| crystal | system | method | internal parameter u averaged over the cell |
|---|---|---|---|
| magnesium- and tungsten-codoped wurtzite GaN, with 25% and 8.33% of cation sites occupied, respectively | cell and ions relaxed to zero stress, single Ga$_{32}$Mg$_{12}$W$_4$N$_{48}$ SQS cell | r²SCAN+rVV10 | 0.3794 |